1. Sr2SiS4 in P21, (10-1) surface: r²SCAN+rVV10 E_vac − E_VBM 4.73 eV
2. Hg3BeSe4 in I-42m, (001) surface: r²SCAN+rVV10 E_vac − E_VBM 5.53 eV
3. Ga24ZrSi5O48(101) in P2/m, No. 10: r2SCAN E_vac − E_VBM 7.74 eV
4. CeHf7O16(11-3) in P-1, No. 2: r2SCAN E_vac − E_VBM 6.72 eV
5. Li2GeN2(101) in I-42d, No. 122: r2SCAN E_vac − E_VBM 3.36 eV
6. AgZnInTe3(310) in C2221, No. 20: r2SCAN E_vac − E_VBM 5.33 eV
7. Na4CuTeO6(11-1) in C2/c, No. 15: r2SCAN E_vac − E_VBM 4.01 eV
8. MgSbF5(010) in P21/c, No. 14: r2SCAN E_vac − E_VBM 5.89 eV
9. AsN9 in P21/c, (011) surface: r²SCAN+rVV10 E_vac − E_VBM 7.14 eV
10. Ba3Ga4O9(100) in P-1, No. 2: r2SCAN E_vac − E_VBM 4.76 eV
11. Mg4Al6O12Te(110) in I-43m, No. 217: r2SCAN E_vac − E_VBM 5.54 eV
12. CaGaAlSe4(110) in Ama2, No. 40: r²SCAN+rVV10 E_vac − E_VBM 6.49 eV
13. Y3TaO7 in C2221, (011) surface: r2SCAN E_vac − E_VBM 6.43 eV
14. Ba2AuBi(111) in Fm-3m, No. 225: r2SCAN E_vac − E_VBM 2.89 eV
15. K3Bi2I6Br3(0001) in P-3m1, No. 164: r²SCAN+rVV10 E_vac − E_VBM 6.35 eV
16. Tl9SmTe6(001) in I4/m, No. 87: r²SCAN+rVV10 (remark: 4f levels left out) E_vac − E_VBM 4.54 eV
17. CsPaO3(100) in Pm-3m, No. 221: r2SCAN E_vac − E_VBM 4.15 eV
18. ilmenite cadmium titanate(0001): r²SCAN+rVV10 E_vac − E_VBM 5.87 eV
19. AgZnGaS3(010) in Cm, No. 8: r²SCAN+rVV10 E_vac − E_VBM 6.14 eV
20. La2(CN2)3(100) in C2/m, No. 12: r2SCAN E_vac − E_VBM 5.20 eV
21. Ca2Mn3O8 in C2/m, (31-1) surface: r²SCAN+U E_vac − E_VBM 5.88 eV
22. SrNb2O4(010) in Pbcm, No. 57: r²SCAN+rVV10 E_vac − E_VBM 2.52 eV
23. LaB3O6 (lanthanum metaborate) in C2/c, No. 15, (10-1) face: r2SCAN E_vac − E_VBM 6.53 eV
24. CrZrSbO6 in P42nm, (110) surface: r²SCAN+U E_vac − E_VBM 6.51 eV